DFT results

With r2SCAN+rVV10, we obtain for HfWMo2Te8 (space group C2) (remark: doubtful: the cell and its end members may not have kept one structure) a WMoTe4–HfMoTe4 mixing energy (Cmm2 endmembers as reference) of 25.36 meV per atom.